formula & symmetry & system & functional & frequency of the lowest Γ-point optical mode (negative values denote imaginary frequencies) [cm⁻¹] & direction-averaged optical dielectric constant & mean long-wavelength refractive index \\
\hline
Li$_{2}$Ga$_{2}$Se$_{3}$Te & C2, #5 & +1% (010) biaxial strain & DFT-r2SCAN & 67.52 & 5.726 & 2.393 \\